zirconium telluride Zr5Te4 [I4/m], -3% (001) biaxial strain / r2SCAN / DOS within ~0.2 eV of E_F 0.541 states/eV per atom / total energy per atom referenced to zero strain 20.84 meV atom⁻¹ / mean in-plane stress (negative in compression) -4.485 GPa
GaIn7P2As6 [Pmm2], -1% (001) biaxial strain / B3LYP / theoretical VBM–CBM gap 0.89 eV
NpSe2 (neptunium diselenide) [P4/nmm] / LDA / DOS within ~0.2 eV of E_F 2.361 states/eV per atom / spin polarization P close to the Fermi level 91.08 % / maximum spin magnetic moment on a single atom 3.510 μ_B
MnIr2Sn4 intermetallic [R-3m] / PBEsol (remark: not the ground state) / V/N 19.0 Å^3/atom